Calculated properties

amorphous Al2O3 surface at a coverage of 7.2 OH per nm², O atom (bonded to Mo) of intact adsorbed MoOCl4, θ = 0.90 nm⁻²; PBEsol ΔSCF on r2SCAN+rVV10 geometries (remark: not checked against measurements; one small patch, and a learned potential made the glass; the surface is metastable, as it has a lower form; less sure, as electrons probably drifted into a level that the hole pulls down); core-level O 1s binding-energy shift (relative to O bonded to Mo in gaseous MoOCl4): -2.20 eV
amorphous InGaZnO4 of low density (5.53 g/cm³), O atom (neighbours Ga at 1.82 Å (which has 4 O), Zn at 1.99 Å (5 O), In at 2.09 Å (5 O); 2.48 Å from the defect) at an O vacancy holding one H (charge +1; as H on metal; the missing O was bonded to 1 In and 2 Ga; nearest metals Ga at 1.7 Å, In at 2.2 Å, Ga at 2.5 Å, Zn at 3.0 Å and Ga at 3.5 Å); HSE06 ΔSCF on r2SCAN geometries (remark: not checked against measurements; a learned potential made the glass; without the cell's charged background, about 0.2 eV higher per unit of positive charge); core-level O 1s binding-energy shift (relative to its element's mean in the defect-free film): 0.26 eV
amorphous In-Ga-Zn oxide (In:Ga:Zn = 1:1:4), O atom (neighbours Ga at 1.83 Å (which has 3 O), Zn at 1.90 Å (4 O), Zn at 2.02 Å (5 O); 2.44 Å from the defect) at an O vacancy holding one H (charge -1; as H on metal; the missing O was bonded to 2 Ga and 1 Zn; nearest metals Ga at 1.8 Å, Zn at 1.9 Å, Ga at 2.7 Å, Ga at 3.1 Å and Ga at 3.4 Å); r2SCAN ΔSCF (remark: not checked against measurements; a learned potential made the glass; it may ionize in a larger cell; metals trap two of the electrons, and in HSE06 such forms are almost never as stable as charge +1; without the cell's charged background, about 0.2 eV higher per unit of positive charge); core-level O 1s binding-energy shift (relative to its element's mean in the defect-free film): -0.96 eV
a-InZnO (In:Zn = 1:2), O atom (neighbours Zn at 1.91 Å (which has 4 O), Zn at 1.96 Å (4 O), Zn at 2.00 Å (4 O), In at 2.18 Å (5 O)), no defects, quench #1; HSE06 ΔSCF on r2SCAN geometries (remark: not checked against measurements; a learned potential made the glass); core-level O 1s binding-energy shift (relative to its element's mean in the defect-free film): -0.13 eV